Q: What does DFT (r2SCAN) give for F on O's site next to Sr on Hf's site in HfO2 [Pca21] (in its lowest form at each charge) (remark: not checked against measurements)?
A: The algebraically smallest eigenvalue of Pij, the elastic dipole tensor, in the -3 charge state with EF at the valence-band edge (positive if the crystal expands) is 14.7 eV, the P2 (principal elastic dipole components ordered P1 ≤ P2 ≤ P3, positive = expansive), q = -3, EF = E_VBM is 21.2 eV and the P_max(q = -3, EF = E_VBM), largest eigenvalue of the elastic dipole tensor (positive = expansion) is 32.7 eV.

Q: What does DFT (r2SCAN) give for a pair made of a silicon-on-carbon antisite defect and interstitial hydrogen in 4H-carborundum (lowest-energy configuration for each charge state) (remark: not checked against measurements)?
A: The algebraically smallest eigenvalue of Pij, the elastic dipole tensor, in the -1 charge state with EF at the valence-band edge (positive if the crystal expands) is 23.4 eV, the P2 (principal elastic dipole components ordered P1 ≤ P2 ≤ P3, positive = expansive), q = -1, EF = E_VBM is 24.0 eV and the P_max(q = -1, EF = E_VBM), largest eigenvalue of the elastic dipole tensor (positive = expansion) is 31.0 eV.

Q: What does DFT (r2SCAN) give for a pair made of a magnesium atom occupying a boron lattice site and a vacant nitrogen site in c-boron nitride (lowest-energy configuration for each charge state) (remark: not checked against measurements)?
A: The algebraically smallest eigenvalue of Pij, the elastic dipole tensor, in the +1 charge state with EF at the valence-band edge (positive if the crystal expands) is 11.2 eV, the P2 (principal elastic dipole components ordered P1 ≤ P2 ≤ P3, positive = expansive), q = +1, EF = E_VBM is 22.6 eV and the P_max(q = +1, EF = E_VBM), largest eigenvalue of the elastic dipole tensor (positive = expansion) is 22.6 eV.

Task: estimate the DFT (r2SCAN) result for interstitial Ta in HfSiO4 [I41/amd] (in the lowest form on its migration path) (remark: a rival form or path lies close; the supercell may bias an open shell's anisotropy; not checked against measurements).
Answer: algebraically smallest eigenvalue of Pij, the elastic dipole tensor, in the +2 charge state with EF at the valence-band edge (positive if the crystal expands) 14.5 eV, P2 (principal elastic dipole components ordered P1 ≤ P2 ≤ P3, positive = expansive), q = +2, EF = E_VBM 15.5 eV and P_max(q = +2, EF = E_VBM), largest eigenvalue of the elastic dipole tensor (positive = expansion) 33.4 eV

Task: estimate the DFT (r2SCAN) result for a pair made of a germanium atom occupying a silicon lattice site and interstitial fluorine in α-quartz silicon(IV) oxide (lowest-energy configuration for each charge state) (remark: the supercell may bias an open shell's anisotropy; not checked against measurements).
Answer: P_min (q = 0), lowest principal value of the elastic dipole tensor Pij (P > 0 for expansion) -0.3 eV, middle principal value of the elastic dipole tensor Pij at q = 0 (positive = expands the crystal) 1.7 eV and largest principal value of the elastic dipole tensor in charge state 0 (positive for lattice expansion) 8.8 eV

Q: What does DFT (r2SCAN) give for a platinum atom occupying a zinc lattice site in ZnO (zinc monoxide) (lowest-energy configuration for each charge state) (remark: the spin is unsure; not checked against measurements)?
A: The P_min (q = 0), lowest principal value of the elastic dipole tensor Pij (P > 0 for expansion) is 1.7 eV, the middle principal value of the elastic dipole tensor Pij at q = 0 (positive = expands the crystal) is 7.4 eV and the largest principal value of the elastic dipole tensor in charge state 0 (positive for lattice expansion) is 14.3 eV.

Task: estimate the hybrid DFT (HSE06) result for a pair made of a germanium atom occupying a gallium lattice site and a magnesium atom occupying a gallium lattice site in GaN (gallium mononitride) (lowest-energy configuration for each charge state) (remark: not checked against measurements).
Answer: P_min (q = 0), lowest principal value of the elastic dipole tensor Pij (P > 0 for expansion) 0.8 eV, middle principal value of the elastic dipole tensor Pij at q = 0 (positive = expands the crystal) 1.9 eV and largest principal value of the elastic dipole tensor in charge state 0 (positive for lattice expansion) 2.8 eV

Task: estimate the hybrid DFT (HSE06) result for a pair made of a tellurium atom occupying an arsenic lattice site and a vacant indium site in CuAu-I ordered In0.5Ga0.5As [P-4m2, tetragonal] (atomically ordered alloy, global-minimum geometry for each charge state q) (remark: the spin is unsure; not checked against measurements).
Answer: P_min (q = 0), lowest principal value of the elastic dipole tensor Pij (P > 0 for expansion) -7.5 eV, middle principal value of the elastic dipole tensor Pij at q = 0 (positive = expands the crystal) -5.4 eV and largest principal value of the elastic dipole tensor in charge state 0 (positive for lattice expansion) -0.4 eV

Task: estimate the hybrid DFT (HSE06) result for a pair made of substitutional silicon and interstitial fluorine in Ge (germanium) (lowest-energy configuration for each charge state).
Answer: algebraically smallest eigenvalue of Pij, the elastic dipole tensor, in the -1 charge state with EF at the valence-band edge (positive if the crystal expands) -0.2 eV, P2 (principal elastic dipole components ordered P1 ≤ P2 ≤ P3, positive = expansive), q = -1, EF = E_VBM 2.8 eV and P_max(q = -1, EF = E_VBM), largest eigenvalue of the elastic dipole tensor (positive = expansion) 2.8 eV

Task: estimate the DD-r2SCAN result for a pair made of a beryllium atom occupying an aluminum lattice site and a lithium atom occupying an aluminum lattice site in AlN (aluminium nitride) (lowest-energy configuration for each charge state) (remark: the spin is unsure; not checked against measurements).
Answer: P_min (q = 0), lowest principal value of the elastic dipole tensor Pij (P > 0 for expansion) -0.3 eV, middle principal value of the elastic dipole tensor Pij at q = 0 (positive = expands the crystal) 1.0 eV and largest principal value of the elastic dipole tensor in charge state 0 (positive for lattice expansion) 2.0 eV

Task: estimate the DFT (r2SCAN) result for Au on Si's site next to N on Si's site in diamond cubic Si [Fd-3m] (in its lowest form at each charge) (remark: the spin is unsure).
Answer: P_min (q = 0), lowest principal value of the elastic dipole tensor Pij (P > 0 for expansion) -15.3 eV, middle principal value of the elastic dipole tensor Pij at q = 0 (positive = expands the crystal) -15.3 eV and largest principal value of the elastic dipole tensor in charge state 0 (positive for lattice expansion) -1.5 eV

Task: estimate the DFT (r2SCAN) result for a pair made of an yttrium atom occupying an aluminum lattice site and a zirconium atom occupying an aluminum lattice site in corundum (aluminium oxide) (lowest-energy configuration for each charge state) (remark: not checked against measurements).
Answer: algebraically smallest eigenvalue of Pij, the elastic dipole tensor, in the +1 charge state with EF at the valence-band edge (positive if the crystal expands) 32.2 eV, P2 (principal elastic dipole components ordered P1 ≤ P2 ≤ P3, positive = expansive), q = +1, EF = E_VBM 41.0 eV and P_max(q = +1, EF = E_VBM), largest eigenvalue of the elastic dipole tensor (positive = expansion) 41.0 eV